Computed values

At the HSE level, a neutral Zr vacancy (V_Zr) (site 2 of 2) in Zr4InC2Se [P-6m2, No. 187] (32-atom cell) shows a density of electronic states g(E) within roughly 0.4 eV on either side of the Fermi level of 0.281 states/eV per atom.
According to r2SCAN-L, I substituting for Se in In3Se [R-3m] (1 in 7) has a density of electronic states g(E) within roughly 0.4 eV on either side of the Fermi level of 0.390 states/eV per atom.
According to GGA-PBEsol, a Ca substitutional on Y (Ca_Y) in MgYScAl [F-43m, No. 216] (1 in 8) has a density of electronic states g(E) within roughly 0.4 eV on either side of the Fermi level of 0.659 states/eV per atom.
At the vdW-DF-C09 level, the neutral Zn self-interstitial (Zn_i) in LaIr3Zn2 [P6/mmm, No. 191] (36-atom cell) shows a density of electronic states g(E) within roughly 0.4 eV on either side of the Fermi level of 0.716 states/eV per atom.